DFT results

Calculations on tetragonal As2BaNiV [I-4m2] with MACE-MPA-0 (machine-learned potential) yield a lowest zone-center optical phonon frequency (negative if imaginary) of 83.03 cm⁻¹.
With MS-PBEl, we obtain for a neutral vacant Hg site in rhombohedral F6HgMn [R-3] (periodic cell with 32 atoms) a net μ_spin per cell of 10 μB and a largest single-site spin moment (m_max) of 2.719 μB.
Calculations on Ga substituting for In in LaNi2In [Pmma] (1 in 8) with r2SCAN meta-GGA yield a cell length a of 5.259 Å, a unit-cell edge length b of 4.097 Å, a c-axis lattice parameter of 7.120 Å, a ⟨d⟩ from the doped site to its 4 NNs of 2.471 Å and a change in average atomic volume of -0.947 %.
Calculations on a neutral vacant Bi site in monoclinic BiLaO3 [P2_1/c] (40-atom supercell, referenced to the pure elements) with DFT (PBEsol) yield a ΔEf of 3.02 eV.
Calculations on a neutral vacant Co site in tetragonal CoPd6Zn [P4/mmm] (periodic cell with 32 atoms) with r2SCAN meta-GGA yield a mean outward relaxation of the nearest neighbours around the defect of -0.007 Å and a max. displacement of host atoms of 0.044 Å.
With AM05, we obtain for rhombohedral As2PtRb4 (11-20) [R-3m] (11.6 Å thin film) (remark: doubtful: it includes the strain energy of another functional's geometry) an E_surf of 0.28 J m⁻².
With r2SCAN+rVV10, we obtain for trigonal CdCl6CrTl (11-20) [P312] (6.5 Å thin film) an IP of 7.17 eV.
Calculations on tetragonal Ba8La (100) [I4/mmm] (19.0 Å thin film) with MACE-MPA-0 (machine-learned potential) yield an E_surf of 0.33 J m⁻².
Calculations on neutral antisite Ga on the Sc sublattice in trigonal CaCu2Ga2Sc [P-3m1] (periodic cell with 36 atoms) with HSE06 hybrid DFT yield a near-Fermi-level density of states (DOS, window half-width ≈ 0.4 eV) of 0.320 states/eV per atom.
With DFT (PBEsol), we obtain for a (100) film of BaPdInSn2 (about 10 Å thick (on the ordered crystal's own axes), with Al for the outermost In) a mean nearest-neighbour (NN) spacing of 2.805 Å, a distance between the outermost atomic planes of 7.339 Å and a substituent–host NN distance in the slab of 2.464 Å.
With PBEsol+DMFT, we obtain for tetragonal MgTi (101) [P4/nmm] (8.2 Å thin film) a largest local d moment surviving at long times in the paramagnet of 0.580 μB, a maximum instantaneous local moment of a d shell of 1.825 μB and a m*/m_band of 1.330.
With HSE06 hybrid DFT, we obtain for vanadium replacing Mo in cubic Al2CMo3 [P4_132] (substitution level 1/12) (remark: doubtful: the cells may differ in a second way, such as a distortion that only some of them made, so their differences needn't come from the stated change) a ΔE_sub of -0.95 eV.
Calculations on monoclinic ClF2GeRb (010) [P2_1/m] (18.0 Å thin film) with r2SCAN-L yield an IP of 6.00 eV.
With r2SCAN meta-GGA, we obtain for monoclinic AgAs4CuNa10 [P2/m] a hole conductivity effective mass (directional harmonic mean) of 0.583 m_e, a median optical transition energy of 3.556 eV and an excess enthalpy over a mechanical mixture of R-3m Na5AgAs2 and R-3m Na5CuAs2 of 1.733 meV per atom.
Calculations on monoclinic Ge4La3Pd2 [C2/m] with TASK yield a near-Fermi-level density of states (DOS, window half-width ≈ 0.4 eV) of 0.438 states/eV per atom.
Calculations on Se replacing Ta in cubic double perovskite strontium aluminum tantalate (substitution level 1/4) with r2SCAN meta-GGA yield a ΔE_sub of 10.68 eV.
Calculations on SmRh [Pm-3m] with PET-OMat-S (machine-learned potential) yield a polycrystalline shear modulus in the Voigt-Reuss-Hill approximation of 29.96 GPa, an aggregate Young's modulus Y (VRH) of 81.55 GPa, an elastic constant C11 of 155.9 GPa, an elastic constant C12 of 68.70 GPa, an elastic constant C44 of 23.22 GPa and a νH of 0.361.
With DFT-LDA, we obtain for hexagonal GaZr2 (10-10) [P6_3/mmc] (4.2 Å thin film) a near-Fermi-level density of states (DOS, window half-width ≈ 0.2 eV) of 1.635 states/eV per atom.
With vdW-DF-cx, we obtain for Sn replacing Mg in AlB2-type magnesium diboride [P6/mmm] (substitution level 1/24) (remark: doubtful: it includes the strain energy of another functional's geometry) a ΔE_sub of 2.13 eV.
Calculations on the (100) surface of YZrBi [P4/nmm] (10.8 Å film) with rev-vdW-DF2 yield a calculated energy band gap of 0.00 eV.
With rVV10, we obtain for a two-dimensional crystal of monoclinic HfS2Se2Ta [C2/m] (1L) an enthalpy of formation of -1.07 eV/atom.
Calculations on monoclinic Al3Ni7 (010) [C2/m] (5.4 Å thin film) with HSE06 hybrid DFT yield a work function φ of 4.67 eV.
Calculations on orthorhombic BCrW (100) [Pnma] (8.8 Å thin film) with DFT (PBEsol) yield a near-Fermi-level density of states (DOS, window half-width ≈ 0.2 eV) of 0.725 states/eV per atom.
With DFT (PBEsol), we obtain for Hf replacing Sc in cubic Cu4RhSc [F-43m] (substitution level 1/4) a near-Fermi-level density of states (DOS, window half-width ≈ 0.4 eV) of 0.629 states/eV per atom.